First-principles data

| crystal | symmetry | case | functional | remark | result |
|---|---|---|---|---|---|
| ferroelectric orthorhombic HfO2 | - | substitutional La on the Hf site, charge +1, spin 1, about C1 symmetry, nucleus: Hf with 7 O at 2.02 to 2.30 Å, 5.13 Å from the atom with the most spin, mean of 2 alike | HSE06 | a lower, rearranged state exists; the defect's images may have set the spin's place; the electron may be partly the host's own | net spin within the atom's Voronoi cell -0.012 electrons; s-orbital spin population in the atom's PAW sphere -0.001 electrons; d-projected spin magnetization within the atom's PAW sphere -0.012 electrons |
| HfZrO4 | Pc | La on Hf's site next to Y on Zr's site, polar orthorhombic phase, Hf and Zr in alternate (001) planes, charge -1, spin 1/2, about C1 symmetry, nucleus: Hf with 7 O at 2.02 to 2.22 Å, 2.2 Å from the atom with the most spin | HSE06 | this charge is never the stable one; the defect's images may have set the spin's place | net spin within the atom's Voronoi cell -0.019 electrons; s-orbital spin population in the atom's PAW sphere -0.001 electrons; l = 1 component of the spin population in the atom's PAW sphere -0.001 electrons; d-projected spin magnetization within the atom's PAW sphere -0.018 electrons |
| zircon-type HfSiO4 | - | substitutional F on the O site next to substitutional La on the Hf site, charge -1, spin 1/2, about Cs symmetry, nucleus: Si with 4 O at 1.64 to 1.68 Å, 2.87 Å from the atom with the most spin | HSE06 | this charge is never the stable one | net spin within the atom's Voronoi cell 0.123 electrons; s-orbital spin population in the atom's PAW sphere 0.004 electrons; l = 1 component of the spin population in the atom's PAW sphere 0.018 electrons; d-projected spin magnetization within the atom's PAW sphere 0.016 electrons |
| Si-I | - | Se on a lattice site next to Se on a lattice site, charge +1, spin 1/2, about D3d symmetry, nucleus: Si with 4 Si at 2.35 to 2.36 Å, 4.41 Å from the atom with the most spin, mean of 6 alike | PBEsol on HSE06 geometries | probably depends on the cell's size; sensitive to the k-mesh | net spin within the atom's Voronoi cell 0.002 electrons |
| zircon-type ZrSiO4 | - | O vacancy next to interstitial H, charge 0, spin 1/2, about Cs symmetry, nucleus: O with 1 Si at 1.62 Å and 2 Zr at 2.12 to 2.25 Å, 4.42 Å from the atom with the most spin, mean of 2 alike | r2SCAN on HSE06 geometries | this charge is never the stable one | net spin within the atom's Voronoi cell 0.012 electrons |
| 4H-SiC | P63mc | Rh on Si's site, 4H polytype, charge 0, spin 1/2, on the hexagonal site of Si, about Cs symmetry, nucleus: Si with 4 C at 1.86 to 1.88 Å, 3.12 Å from the atom with the most spin | DD-PBE0 on HSE06 geometries | - | net spin within the atom's Voronoi cell 0.026 electrons |
| zinc-blende GaP | - | substitutional S on the P site next to a Ga vacancy, charge -1, spin 1/2, about Cs symmetry, nucleus: Ga with 4 P at 2.37 to 2.41 Å, 2.37 Å from the atom with the most spin, mean of 2 alike | r2SCAN on HSE06 geometries | - | net spin within the atom's Voronoi cell 0.024 electrons |
| monoclinic ZrO2 | P21/c | Cl on O's site next to F on O's site, charge -1, spin 1/2, on the O site with 3 Zr at a mean 2.09 Å and the O site with 3 Zr at a mean 2.09 Å, about C1 symmetry, nucleus: Zr with 6 O at 2.09 to 2.37 Å and 1 Cl at 2.49 Å, with the most spin | PBEsol on HSE06 geometries | this charge is never the stable one | net spin within the atom's Voronoi cell 0.233 electrons |
| bixbyite In2O3 | Ia-3, cubic | substitutional Cd on the In site, charge 0, spin 1/2, on the In site with 6 O at a mean 2.19 Å, about C2 symmetry, nucleus: In with 6 O at 2.13 to 2.24 Å, 2.24 Å from the atom with the most spin, mean of 2 alike | r2SCAN on HSE06 geometries | - | net spin within the atom's Voronoi cell -0.004 electrons |
| hexagonal La2O3 | - | substitutional Y on the La site next to substitutional Y on the La site, charge -1, spin 1/2, about C1 symmetry, nucleus: La with 7 O at 2.34 to 2.93 Å, 3.79 Å from the atom with the most spin | DD-PBE0 on HSE06 geometries | the defect's images may have set the spin's place | net spin within the atom's Voronoi cell 0.089 electrons |
| 2H-AlN | - | substitutional Be on the Al site next to substitutional Hf on the Al site, charge -1, spin 1/2, about C1 symmetry, nucleus: Hf with 5 N at 2.00 to 2.74 Å, part of the defect and with the most spin | HSE06 | - | net spin within the atom's Voronoi cell 0.393 electrons; s-orbital spin population in the atom's PAW sphere 0.004 electrons; l = 1 component of the spin population in the atom's PAW sphere 0.011 electrons; d-projected spin magnetization within the atom's PAW sphere 0.267 electrons |
| α-quartz SiO2 | P3221 | S on O's site next to interstitial F, charge 0, spin 1/2, about C1 symmetry, nucleus: F with 1 Si at 1.60 Å, part of the defect, 4.23 Å from the atom with the most spin | HSE06 | - | net spin within the atom's Voronoi cell 0.001 electrons; l = 1 component of the spin population in the atom's PAW sphere 0.001 electrons |
| rutile SnO2 | P4_2/mnm, tetragonal | substitutional Mo on the Sn site, charge 0, spin 1, about C2h symmetry, nucleus: Mo with 6 O at 2.01 to 2.06 Å, part of the defect and with the most spin | DD-PBE0 on HSE06 geometries | - | net spin within the atom's Voronoi cell 1.616 electrons |
| alpha-quartz GeO2 | P3121 | P on Ge's site next to Y on Ge's site, charge +1, spin 1/2, about C1 symmetry, nucleus: Y with 6 O at 2.04 to 3.00 Å, part of the defect, 2.48 Å from the atom with the most spin | DD-PBE0 on HSE06 geometries | a lower, rearranged state exists | net spin within the atom's Voronoi cell -0.006 electrons |
| alpha-Al2O3 | R-3c | Cd on Al's site, charge 0, spin 1/2, about C1 symmetry, nucleus: Cd with 6 O at 2.03 to 2.23 Å, part of the defect, 2.18 Å from the atom with the most spin | HSE06 | - | net spin within the atom's Voronoi cell 0.135 electrons; s-orbital spin population in the atom's PAW sphere -0.018 electrons; l = 1 component of the spin population in the atom's PAW sphere -0.018 electrons; d-projected spin magnetization within the atom's PAW sphere 0.162 electrons; f-electron spin density integrated over the atomic PAW sphere 0.001 electrons |
| zinc-blende Si0.5Ge0.5 | - | substitutional Tc on the Si site, an ordered alloy, charge 0, spin 1/2, about D2d symmetry, nucleus: Ge with 4 Si at 2.40 to 2.41 Å, 6.06 Å from the atom with the most spin, mean of 8 alike | HSE06 | - | net spin within the atom's Voronoi cell -0.003 electrons; l = 1 component of the spin population in the atom's PAW sphere -0.002 electrons |
| wurtzite ZnO | - | substitutional Cu on the Zn site next to substitutional Mg on the Zn site, charge 0, spin 1/2, about C1 symmetry, nucleus: Cu with 4 O at 1.89 to 2.04 Å, part of the defect and with the most spin | r2SCAN on HSE06 geometries | - | net spin within the atom's Voronoi cell 0.696 electrons |
| zinc-blende InP | - | In-on-P antisite defect, charge +2, spin 1, about C3v symmetry, nucleus: P with 4 In at 2.52 to 2.57 Å, 4.3 Å from the atom with the most spin, mean of 6 alike | HSE06 | the ground state is unsure | net spin within the atom's Voronoi cell 0.060 electrons; s-orbital spin population in the atom's PAW sphere 0.003 electrons; l = 1 component of the spin population in the atom's PAW sphere 0.032 electrons; d-projected spin magnetization within the atom's PAW sphere 0.001 electrons |
| beta-Ga2O3 | C2/m | Pd on Ga's site, charge -1, spin 1, on the Ga site with 6 O at a mean 2.00 Å, about Cs symmetry, nucleus: Pd with 6 O at 2.12 to 2.24 Å, part of the defect and with the most spin | PBEsol on HSE06 geometries | - | net spin within the atom's Voronoi cell 1.260 electrons |
| beta-Si3N4 | - | substitutional Al on the Si site next to substitutional Hf on the Si site, charge 0, spin 1/2, about Cs symmetry, nucleus: Hf with 5 N at 1.97 to 2.78 Å, part of the defect, 2.02 Å from the atom with the most spin | HSE06 | - | net spin within the atom's Voronoi cell -0.008 electrons; s-orbital spin population in the atom's PAW sphere -0.001 electrons; l = 1 component of the spin population in the atom's PAW sphere 0.002 electrons; d-projected spin magnetization within the atom's PAW sphere -0.013 electrons |
| zinc-blende GaAs | F-43m | O on As's site next to Si on Ga's site, charge +1, spin 1/2, about C1 symmetry, nucleus: Si with 1 O at 1.62 Å and 3 As at 2.38 to 2.48 Å, part of the defect, 3.96 Å from the atom with the most spin | HSE06 | this charge is never the stable one | net spin within the atom's Voronoi cell 0.011 electrons; l = 1 component of the spin population in the atom's PAW sphere 0.004 electrons |